A 2D sheet of BiSbSe₃ was studied in GGA-PBE, where its VBM depth below vacuum equals 5.63 eV.
Within PBE0@PBE, a 2D sheet of MoTe₂ (+2.4% uniaxial strain along the shortest lattice vector) is found to have a VBM depth below vacuum of 5.40 eV.
Within HSE, a 2D sheet of VSSe (-0.5% equibiaxial in-plane strain) (remark: doubtful) is found to have a VBM depth below vacuum of 6.66 eV.
A 2D sheet of GeAs₂STe₃ (at the lattice parameters of GeSb₂STe₃) was studied in DFT-LDA (remark: doubtful), where its VBM depth below vacuum equals 5.44 eV.
A 2D sheet of ordered GaTe₀.₅Se₀.₅ (in-plane uniaxial ε = +2%, ⊥ shortest lattice translation, other dimensions kept constant) was studied in r²SCAN (remark: doubtful), where its VBM depth below vacuum equals 5.83 eV.
A sheet of Bi2Br3I3 was studied in PW91 (remark: doubtful), where its VBM depth below vacuum equals 6.80 eV.
Within GGA-PBEsol, a 2D sheet of PbSe (+2% equibiaxial in-plane strain) is found to have a VBM depth below vacuum of 4.63 eV.
Within DFT-LDA, a 2D sheet of Hf₃Se₅Te (+1.6% uniaxial strain along the shortest lattice vector) is found to have a VBM depth below vacuum of 5.55 eV.
A 2D sheet of ordered In₀.₅Ga₀.₅S was studied in HSE06@PBE (remark: doubtful), where its VBM depth below vacuum equals 6.99 eV.
A 2D sheet of Ba₂SnGeS₄ was studied in HSE06@PBE (remark: doubtful), where its VBM depth below vacuum equals 2.87 eV.
A 2D sheet of TiSTe (+2% equibiaxial in-plane strain) was studied in r²SCAN (remark: doubtful), where its VBM depth below vacuum equals 5.06 eV.
A 2D sheet of ordered TiCl₁.₅Br₁.₅ was studied in PBE+rVV10L (remark: doubtful), where its VBM depth below vacuum equals 5.07 eV.